Simulation summary

Ag₂GaTe₃ (Imm2, #44) (temperature: 300) was studied in Boltzmann equation in r²SCAN+rVV10 (remark: without scattering by electrons; metallic, and in good metals electrons carry most of the heat; the lattice part leaves out scattering by electrons, so may be too high), where its r2SCAN BTE lattice thermal conductivity at 300 K, averaged over x, y and z equals 1.48 W/m-K, its lowest directional κ_L at 300 K (r2SCAN+vdW) equals 1.37 W/m-K and its lattice thermal conductivity anisotropy κ_max/κ_min at 300 K (dispersion-corrected r2SCAN) equals 1.16.

ZrVO4 (C2/c) (temperature: 300) was studied in Boltzmann equation in r²SCAN (remark: without scattering by spins), where its r2SCAN BTE lattice thermal conductivity at 300 K, averaged over x, y and z equals 8.18 W/m-K, its smallest principal value of the lattice thermal conductivity tensor at 300 K calculated with the r²SCAN functional equals 6.62 W/m-K and its ratio of maximum to minimum directional lattice thermal conductivity at 300 K from the Boltzmann transport equation with the r2SCAN functional equals 1.44.

Within Boltzmann equation in r²SCAN+rVV10, Cu2MgSnS4 (I-4) (temperature: 300) is found to have a r2SCAN BTE lattice thermal conductivity at 300 K, averaged over x, y and z of 6.76 W/m-K, a lowest directional κ_L at 300 K (r2SCAN+vdW) of 6.37 W/m-K, a lattice thermal conductivity anisotropy κ_max/κ_min at 300 K (dispersion-corrected r2SCAN) of 1.09, a mean phonon Γ/ω (r2SCAN+vdW, 300 K) of 3.2 % and a fraction of the phonon thermal conductivity carried by interband tunneling at 300 K (r2SCAN BTE) of 2.12 %.

Within Boltzmann equation in r²SCAN+rVV10, Bi₈Te₃ (R3̄m, #166) (remark: without scattering by electrons; metallic, and in good metals electrons carry most of the heat; the lattice part leaves out scattering by electrons, so may be too high) is found to have a r2SCAN BTE lattice thermal conductivity at 300 K, averaged over x, y and z of 1.56 W/m-K.

Lu₆WO₁₂ (R3̄, #148) (temperature: 300) was studied in Boltzmann equation in r²SCAN, where its r2SCAN BTE lattice thermal conductivity at 300 K, averaged over x, y and z equals 4.23 W/m-K, its lowest directional κ_L at 300 K (r2SCAN, phonon BTE) equals 3.92 W/m-K, its ratio of maximum to minimum directional lattice thermal conductivity at 300 K from the Boltzmann transport equation with the r2SCAN functional equals 1.24, its average phonon linewidth-to-frequency ratio at 300 K from the Boltzmann transport equation with r2SCAN equals 2.43 % and its fraction of the phonon thermal conductivity carried by interband tunneling at 300 K (r2SCAN BTE) equals 11.05 %.

Within Boltzmann equation in r²SCAN, chalcopyrite CuAlS2 (I-42d) is found to have a r2SCAN BTE lattice thermal conductivity at 300 K, averaged over x, y and z of 7.05 W/m-K, a lowest directional κ_L at 300 K (r2SCAN, phonon BTE) of 6.90 W/m-K, a ratio of maximum to minimum directional lattice thermal conductivity at 300 K from the Boltzmann transport equation with the r2SCAN functional of 1.03, an average phonon linewidth-to-frequency ratio at 300 K from the Boltzmann transport equation with r2SCAN of 2.39 % and a fraction of the phonon thermal conductivity carried by interband tunneling at 300 K (r2SCAN BTE) of 1.81 %.

Ca₂PbSnTe₄ (R3̄m, #166) (temperature: 300) was studied in Boltzmann equation in r²SCAN+rVV10, where its r2SCAN BTE lattice thermal conductivity at 300 K, averaged over x, y and z equals 1.60 W/m-K, its lowest directional κ_L at 300 K (r2SCAN, phonon BTE) equals 1.52 W/m-K, its ratio of maximum to minimum directional lattice thermal conductivity at 300 K from the Boltzmann transport equation with the r2SCAN functional equals 1.08, its average phonon linewidth-to-frequency ratio at 300 K from the Boltzmann transport equation with r2SCAN equals 2.56 % and its fraction of the phonon thermal conductivity carried by interband tunneling at 300 K (r2SCAN BTE) equals 10.40 %.

Within Boltzmann equation in r²SCAN+rVV10, Cu₂ZnSiTe₂S₂ (P1, #1) (temperature: 300) is found to have a r2SCAN BTE lattice thermal conductivity at 300 K, averaged over x, y and z of 6.11 W/m-K, a lowest directional κ_L at 300 K (r2SCAN+vdW) of 5.67 W/m-K, a lattice thermal conductivity anisotropy κ_max/κ_min at 300 K (dispersion-corrected r2SCAN) of 1.15, a mean phonon Γ/ω (r2SCAN+vdW, 300 K) of 2.1 % and a fraction of the phonon thermal conductivity carried by interband tunneling at 300 K (r2SCAN BTE) of 1.17 %.

SmScSe₃ (Pnma, #62) (temperature: 300, grain: 50) was studied in Boltzmann equation in r²SCAN, where its r2SCAN BTE lattice thermal conductivity at 300 K, averaged over x, y and z equals 1.44 W/m-K, its lowest directional κ_L at 300 K (r2SCAN, phonon BTE) equals 1.32 W/m-K, its ratio of maximum to minimum directional lattice thermal conductivity at 300 K from the Boltzmann transport equation with the r2SCAN functional equals 1.24, its average phonon linewidth-to-frequency ratio at 300 K from the Boltzmann transport equation with r2SCAN equals 2.00 %, its fraction of the phonon thermal conductivity carried by interband tunneling at 300 K (r2SCAN BTE) equals 15.02 % and its r²SCAN κ_l,avg at T = 300 K and grain size d = 50 nm equals 1.1 W/m-K.

Within Boltzmann equation in r²SCAN, Zn2VN3 (Cmc21) is found to have a r2SCAN BTE lattice thermal conductivity at 300 K, averaged over x, y and z of 27.56 W/m-K, a lowest directional κ_L at 300 K (r2SCAN, phonon BTE) of 26.92 W/m-K, a ratio of maximum to minimum directional lattice thermal conductivity at 300 K from the Boltzmann transport equation with the r2SCAN functional of 1.06, an average phonon linewidth-to-frequency ratio at 300 K from the Boltzmann transport equation with r2SCAN of 1.28 % and a fraction of the phonon thermal conductivity carried by interband tunneling at 300 K (r2SCAN BTE) of 0.67 %.

Lu₄Hf₃O₁₂ (P1̄, #2) (temperature: 300) was studied in Boltzmann equation in r²SCAN, where its r2SCAN BTE lattice thermal conductivity at 300 K, averaged over x, y and z equals 5.88 W/m-K, its smallest principal value of the lattice thermal conductivity tensor at 300 K calculated with the r²SCAN functional equals 4.83 W/m-K, its ratio of maximum to minimum directional lattice thermal conductivity at 300 K from the Boltzmann transport equation with the r2SCAN functional equals 1.41, its average phonon linewidth-to-frequency ratio at 300 K from the Boltzmann transport equation with r2SCAN equals 2.11 % and its fraction of the phonon thermal conductivity carried by interband tunneling at 300 K (r2SCAN BTE) equals 7.82 %.

MgHgSe₂ (I4̄2d, #122) (temperature: 300) was studied in Boltzmann equation in r²SCAN, where its r2SCAN BTE lattice thermal conductivity at 300 K, averaged over x, y and z equals 0.75 W/m-K, its lowest directional κ_L at 300 K (r2SCAN, phonon BTE) equals 0.71 W/m-K, its ratio of maximum to minimum directional lattice thermal conductivity at 300 K from the Boltzmann transport equation with the r2SCAN functional equals 1.17, its mean fractional phonon linewidth ⟨Γ/ω⟩ at T = 300 K from r²SCAN equals 5.3 % and its fraction of the phonon thermal conductivity carried by interband tunneling at 300 K (r2SCAN BTE) equals 14.69 %.